r2SCAN+SOC gives TiTaWAl (Pmmm) an average DOS within approximately ±0.2 eV of the Fermi level of 0.804 states/eV per atom and an average Fermi velocity of 2.874 10⁵ m/s.
r²SCAN gives tetragonal ZnAl₂Ba₃ (P4/mmm, no. 123) an average DOS within approximately ±0.2 eV of the Fermi level of 0.808 states/eV per atom, a direction-averaged Drude plasma frequency of 3.893 eV, an ab-plane unscreened plasma frequency of 4.044 eV, a ħω_p,c of 3.572 eV, a direction-averaged resistivity scaling figure of merit (ρ0λ) of 17.66 10⁻¹⁶ Ω m² and a product of resistivity and electron mean free path in the ab plane of 15.96 10⁻¹⁶ Ω m².
GGA-PBEsol predicts that trigonal ordered AlP₀.₂₅As₀.₇₅ (P3m1, no. 156) has a C13 of 38.48 GPa, a C33 of 152.8 GPa, a C44 of 32.05 GPa, a Poisson's ratio (Voigt–Reuss–Hill average) of 0.278, an empirically estimated Vickers hardness of 5.961 GPa and an aggregate compressional wave velocity VP of 6.143 km s⁻¹.
GGA-PBEsol gives tetragonal Al₂SiS (I-42d, no. 122) a conduction-band effective mass of 0.32 m_e.
r²SCAN gives 4H-zinc monosulfide (P6₃mc, no. 186) (-1.2% [11-20] uniaxial strain) an energy relative to the unstrained structure of 0.868 meV per atom and a longitudinal stress in uniaxial tension (+) or compression (−) of -1.188 GPa.
GGA-PBEsol gives Mg6TiO8 (Fm-3m) (remark: doubtful) a conduction-band effective mass of 2.74 m_e.
HSE predicts that orthorhombic BaZnO₂ (barium zinc oxide) (Cmcm, no. 63) (+2% (010) biaxial strain) has a calculated Eg (direct) of 3.744 eV.
GGA-PBEsol predicts that orthorhombic MoTiSi₂ (Pmm2, no. 25) has an average DOS within approximately ±0.2 eV of the Fermi level of 0.463 states/eV per atom, an average Fermi velocity of 5.231 10⁵ m/s, a G_VRH of 81.40 GPa, a Hill Young's modulus EH of 211.7 GPa, a direction-averaged Drude plasma frequency of 5.366 eV and a direction-averaged resistivity scaling figure of merit (ρ0λ) of 10.53 10⁻¹⁶ Ω m².
OFR2 gives orthorhombic Au₂Ca (Imma, no. 74) (remark: doubtful: it includes the strain energy of another functional's geometry) a formation energy of -0.70 eV atom⁻¹.
HSE06+D3(BJ) gives trigonal ordered Zr₀.₅Ti₀.₅SeTe (P3m1, no. 156) a bulk modulus B of 39 GPa.
r2SCAN+SOC gives orthorhombic LiAgTe (Pnma, no. 62) (same cell size and shape as NaLiTe) a calculated Eg (direct) of 1.124 eV.
GW (G₀W₀@r2SCAN) gives trigonal ZrSiC₂ (P3m1, no. 156) (+2.4% (0001) biaxial strain) a calculated Eg (direct) of 1.469 eV.
PBE0-1/3 gives tetragonal In₃BSb₄ (I-42m, no. 121) a V/N of 29.3 Å3/atom.
r²SCAN predicts that PtNi3 (R-3m) (+4.5% shear strain between [1-100] and [0001]) (remark: without LO-TO splitting) has a highest phonon wavenumber at q = 0 (without LO–TO splitting) of 271 cm⁻¹.
HSE12s predicts that tetragonal GaIr₂Ta (I4/mmm, no. 139) has an average DOS within approximately ±0.2 eV of the Fermi level of 0.085 states/eV per atom.
GGA-PBEsol gives tetragonal BiTi₂ (I4/mmm, no. 139) (+3% (100) biaxial strain, out-of-plane dimension fixed) a lowest Γ-point phonon frequency excluding acoustic modes (imaginary reported as negative) of 64.03 cm⁻¹.
HSE predicts that ScNi4Au (F-43m) has a lowest Γ-point phonon frequency excluding acoustic modes (imaginary reported as negative) of 118.6 cm⁻¹.
HSE predicts that ferroelectric lithium metaniobate (R3c, no. 161) has an a of 5.132 Å, a c-axis lattice parameter of 13.85 Å, a mass density of 4.664 g/cm³, an average nearest-neighbor distance of 1.906 Å, a minimum distance from Li to its nearest neighbors of 2.061 Å and a maximum distance from Li to its first-shell neighbors of 2.236 Å. Measurements on LiNbO3 (R3c) find a = 5.148 Å (trigonal, single crystal) and a density of 4.64 g/cm³ (trigonal 3m, single crystal).
r²SCAN gives trigonal TiWNbO₉ (P3m1, no. 156) a formation energy of -2.11 eV atom⁻¹.
LDA predicts that CaSn4 (I4/mmm) has a formation energy of -0.18 eV atom⁻¹.
GGA-PBEsol predicts that tetragonal ordered BeZn₀.₅Hg₀.₅S₂ (P-42m, no. 111) has a C13 of 66.33 GPa, a C33 of 123.0 GPa, a C44 of 46.29 GPa, a Poisson's ratio (Voigt–Reuss–Hill average) of 0.306, an aggregate compressional wave velocity VP of 5.207 km s⁻¹ and a speed of sound (shear waves, polycrystal) of 2.752 km s⁻¹.
r²SCAN predicts that tetragonal CuTa₂ (I4/mmm, no. 139) has a V/N of 16.0 Å3/atom.
r²SCAN gives monoclinic ZrAl₂ZnN₄ (Pm, no. 6) a lowest Γ-point phonon frequency excluding acoustic modes (imaginary reported as negative) of 134.3 cm⁻¹, a relative permittivity εr (electronic contribution, averaged over directions) of 5.658 and a n_avg (long-wavelength limit, mean over directions) of 2.379.
HSE gives rhombohedral PbSn₂Ni₃ (R32, no. 155) a formation energy of -0.17 eV atom⁻¹.
HSE06+BSE gives orthorhombic ordered Mg₀.₇₅Zn₀.₂₅O (Pmmm, no. 47) (+2.4% (001) biaxial strain) a real part of the complex refractive index at 589 nm with excitonic effects of 1.945.
HISS predicts that cubic In₂Rh (Fm-3m, no. 225) (same cell size and shape as AuIn₂) (remark: without LO-TO splitting) has a highest phonon wavenumber at q = 0 (without LO–TO splitting) of 113 cm⁻¹.
HSE predicts that rhombohedral Rh₃PtSr₂ (R-3m, no. 166) has a calculated band gap of 0.00 eV.
HSE gives tetragonal HgSrF₄ (P4/mmm, no. 123) a V/N of 15.4 Å3/atom.
GGA-PBEsol gives rhombohedral AuF₃ (auric fluoride) (R-3m, no. 166) a V/N of 17.7 Å3/atom.
HSE12 predicts that cubic SrTiF₆ (strontium fluorotitanate) (Fm-3m, no. 225) has a calculated band gap of 7.82 eV.
PET-OMAD-S (machine-learned potential) gives triclinic ordered CdGe₀.₅Si₀.₅As₁.₅P₀.₅ (P1, no. 1) a bulk modulus B of 65 GPa.
GGA-PBEsol gives tetragonal ordered MgSn₀.₅Ge₀.₅As₂ (I-4, no. 82) a V/N of 26.1 Å3/atom.